{"compound": "hydroxylated monoclinic HfO2(-111), with 2.3 terminal OH and 2.3 bridging OH per nm²", "system": "O atom (in C5CrO5; bonded to C, and to Hf of the surface; one of 2 alike) of the adsorbed product of the step Cr(CO)6 → Cr(CO)5* + CO, coverage 0.76 per nm²", "method": "r²SCAN on r²SCAN+rVV10 geometries", "remark": "the product may have lower forms", "initial-state Bader charge of O (no core hole) [e]": -1.22}